DFT results

the Σ9 (114) twin boundary in B20 CoSi
functional: DFT (PBEsol)
remark: not checked against measurements
grain-boundary energy, γGB: 1.492 J/m^2

Σ27 (115)[1-10] symmetric tilt grain boundary in bcc Ta
functional: DFT (PBEsol)
remark: the same calculation in r2SCAN missed its lab check; may depend on the cell's size
grain-boundary energy, γGB: 1.557 J/m^2

the asymmetric 61.9° grain boundary (1 -5 5)/(-7 -1 1) (Σ17) in A15 Mo3Si
functional: RPBE
remark: not checked against measurements
grain-boundary energy γGB: 1.62 J/m^2

(30-32)[1-210] STGB in hcp Hf
functional: DFT (PBEsol)
remark: the same calculation in r2SCAN missed its lab check; may depend on the cell's size
grain-boundary energy, γGB: 0.721 J/m^2